Q: What does GGA-PBE give for VCoSi(110) surface (F-43m) (t_film = 5.7 Å)?
A: The ⟨dNN⟩ is 2.277 angstrom, the film thickness (nucleus to nucleus) is 3.747 angstrom and the min. internuclear distance is 2.256 angstrom.

Q: What does GGA-PBEsol give for the (10-10) surface of HfN (P63/mmc) (8.1 Å film)?
A: The ⟨dNN⟩ is 2.200 angstrom, the film thickness (nucleus to nucleus) is 6.790 angstrom and the min. internuclear distance is 2.166 angstrom.

Task: estimate the DFT-LDA result for TaV2W3(010) surface (Cmmm) (t_film = 8.9 Å).
Answer: ⟨dNN⟩ 2.617 angstrom, film thickness (nucleus to nucleus) 6.847 angstrom and min. internuclear distance 2.582 angstrom

Q: What does GGA-PBE give for a (110) film of AlP (about 8 Å thick, with As for the outermost P)?
A: The ⟨dNN⟩ is 2.374 angstrom, the geometric thickness (center to center of the outermost atoms) is 6.536 angstrom and the distance from a substituted site to the nearest host atom in the film is 2.415 angstrom.